Computed values

Q: What does HSE06 give for (V_O + H) near the interface of GaN(0001) with overlying Al₂SiO₅ (1.1 Å into the amorphous Al2SiO5 from interface 2, the N face, (000-1), of GaN against Al2SiO5) (remark: one site in one model; not checked against measurements)?
A: The H binding energy (positive if bound) relative to interstitial H 2.8 Å into amorphous Al₂SiO₅, Fermi level at the CBM of GaN is -0.04 eV.